formula, space group, case, functional, remark, result
"substrate-free HfO2 film with a thickness of 8 cation layers, cut parallel to the (011) plane of the polar Pca21 crystal", -, "biaxially strained by +3%, bare surfaces, polar axis [001], surface polarity assigned as cut", r²SCAN+rVV10, not checked against measurements, "in-plane stress σ along the 5.38 Å cell vector (bulk reference at the same strain, + tensile, − compressive) 10.92 GPa; bulk stress σ_yy at the same strain (y in-plane and perpendicular to the 5.38 Å cell edge, tension positive) 9.84 GPa; magnitude of the in-plane shear stress along the 5.38 Å cell edge in the bulk crystal at the same strain 0.01 GPa"
Al2Cu, No. 140, F_i diffusion, PBEsol on rescaled r²SCAN geometries, not checked against measurements, migration barrier for 3D diffusion without ZPE correction 1.27 eV; migration energy E_m for three-dimensional diffusion including r2SCAN ZPE 1.24 eV
Ir(acac)(CO)2 adsorbed on Ir(111) precovered with 5.0 O per nm², -, "1.61 nm² cell, acac: acetylacetonate", rev-vdW-DF2, this method missed its lab check on clean surfaces, adsorption energy (negative values indicate binding) -2.49 eV; adsorption energy relative to that on the clean surface (positive = destabilized) 0.50 eV
the reaction Rh(hfac)(CO)2* → Rh(hfac)(CO)* + CO* on Rh(211), -, hfac: hexafluoroacetylacetonate, RPBE//rev-vdW-DF2, -, energy barrier for the surface reaction from the adsorbed initial state 0.45 eV; transition-state energy relative to the gas-phase reactant -0.91 eV
P segregant at the coincidence interface between Ir(111) and β-Si3N4(0001), -, "solute coverage 1 atom per 1.60 nm², 25:3 coincidence cell, 30° rotation, Si3N4 strained 3.2% and 3.2%", RPBE, "the same calculation in r2SCAN missed its lab check; an idealized interface, with no sites tried inside the Si3N4", "change in ideal work of separation per segregant atom, Rice-Wang thermodynamic model, segregant on the Ir fracture surface (negative if embrittling) -1.36 eV"
"Sc- and Ta-codoped o-ZrO2 (Pca2₁), Sc at 3.12% and Ta at 3.12% of the cation sublattice", -, "stress-free, Zr30ScTaO64 SQS supercell, one configuration", r2SCAN, not checked against measurements, orientationally averaged ε_∞ 5.05
dissociation step *Zn(C2H5)2Cl → *Zn(C2H5)Cl + *C2H5 on the (0001) facet of Ru, -, -, harmonic transition-state theory on r²SCAN+rVV10//rev-vdW-DF2, the same calculation in rev-vdW-DF2 missed its lab check on barriers; a reactant or product has no intact minimum; further bonds break past the saddle, log10 of the forward rate constant in s⁻¹ at 200 °C 11.7; log10 of the forward rate constant in s⁻¹ at 300 °C 11.9; log10 of the forward rate constant in s⁻¹ at 400 °C 12.1
reaction iPr-dad* → CH3CH(CH3)NCHCHNC(CH3)CH3* + H* on Al/Co-terminated CoAl(110), -, "iPr-dad: 1,4-diisopropyl-1,4-diazabutadiene", rev-vdW-DF2, -, "C–H distance in the transition state, breaking bond 1.42 Å; abs(ν_imag) at the TS, rigid slab 624 cm-1; q_ads(TS), net Bader charge -1.55 e; ZPE difference between transition state and initial state -0.14 eV"
clean α-Al2O3(0001), -, "Si atom (bonded to 3 H and N) of intact adsorbed SiH3(NiPr2), surface coverage 0.73 nm⁻²", r²SCAN+rVV10, "at best metastable, as a reacted form is lower", length of the shortest silicon–hydrogen bond 1.47 Å; longest Si–H bond length 1.49 Å; Si–N bond length 1.82 Å; vertical distance above the highest heavy atom of the adsorbate-free surface 2.8 Å
reactant complex (RC) for the insertion reaction SiH2Cl2 + SiH2 → SiH3SiHCl2 in the gas phase, -, spin-zero state, ωB97X-D3(BJ), -, r(Si–H) of the scissile bond 1.47 Å; Si-H Mayer bond order (bond broken by the reaction) 0.95; internuclear distance R(Si–Si) of the bond created by the reaction 3.29 Å; Si–Si Mayer bond order (bond formed in the reaction) 0.09; distance between the Si and H atoms that become bonded in the reaction 3.34 Å; Si-H Mayer bond order (bond formed by the reaction) 0.00
Ir5 cluster on Mo(110), -, "lowest-energy structure found, unreacted with the surface", PBEsol, the same calculation in r2SCAN+rVV10 missed its lab check, E_b = [n E_adatom/slab − E_cluster/slab − (n − 1) E_slab]/n 0.28 eV; detachment energy of one atom to an isolated adatom 0.47 eV; energy per atom relative to the bulk metal -0.04 eV; cluster binding energy per atom with respect to atoms in vacuum (> 0 if bound) 8.42 eV; energy to split into supported clusters of 3 and 2 atoms 0.78 eV
TiSi2, No. 70, "vacancy-mediated migration of lithium, substituting for Si, as a complex with a vacant Si site, axes ordered a < b < c", r2SCAN, this method missed its lab check, diffusion activation energy at constant vacancy concentration 0.63 eV
gas-phase dissociation Hacac⁺ → acac + H⁺, -, "parent molecule: acetylacetone (enol), acac: the neutral radical of the acetylacetonato ligand", ωB97M-V//ωB97X-D3(BJ), not checked against measurements, fragmentation energy at 0 K 8.82 eV
amorphous-phase InGaZnO4, -, "O atom (neighbours Zn at 1.89 Å (which has 4 O), Zn at 1.91 Å (3 O), In at 2.07 Å (5 O); 2.46 Å from the defect) at an O vacancy (charge 0; the missing O was bonded to 1 In, 1 Ga and 1 Zn; nearest metals In at 1.4 Å, Ga at 1.6 Å, Zn at 2.3 Å, Zn at 2.8 Å and Zn at 3.0 Å)", LAK with a full core hole on r²SCAN geometries, such values missed their lab check; a learned potential made the glass, shift in the O K-edge absorption threshold with respect to the same atom without the defect 0.13 eV; O K-edge NEXAFS centroid shift referenced to the same atom without the defect -0.27 eV
the reaction Ti(N(CH3)2)4* + H* → Ti(N(CH3)2)3* + HN(CH3)2* on Si-terminated TiSi(210) (axes b < c < a), -, -, RPBE//rev-vdW-DF2, this method puts whole depositions too far uphill, ΔE of reaction with adsorbates at infinite separation -1.39 eV
zinc-blende SiC, -, "H_i center, net charge -1 e", HSE06, -, shortest H–Si distance around H (×4) 1.81 Å; H–Si bond-stretching force constant (4 nearest Si neighbours) 0.1 eV/Å²; shortest H–C distance around H (×6) 2.22 Å; H–C bond-stretching force constant (6 nearest C neighbours) 3.3 eV/Å²